With ωB97M-V//ωB97X-D3(BJ), we obtain for the gas-phase dissociation TaCl4(NEt2) → TaCl4 + NEt2 (remark: not checked against measurements) a bond dissociation energy at 0 K of 3.21 eV. Calculations on the splitting of a free GeCl2I2 molecule into neutral GeCl2I and I fragments with B2GP-PLYP-D3(BJ)//ωB97X-D3(BJ) (remark: not checked against measurements) yield a bond dissociation energy at 0 K of 2.47 eV. With r2SCAN-D4//ωB97X-D3(BJ), we obtain for the splitting of a free TiI3 molecule into neutral TiI2 and I fragments (remark: not checked against measurements) a bond dissociation energy at 0 K of 3.11 eV. With PBE0-D3(BJ)//ωB97X-D3(BJ), we obtain for the gas-phase dissociation 4-MeC6H4NH2 → C7H8N (SMILES Cc1ccc([NH])cc1) + H (parent molecule: 4-methylaniline) (remark: not checked against measurements) a bond dissociation energy at 0 K of 3.71 eV.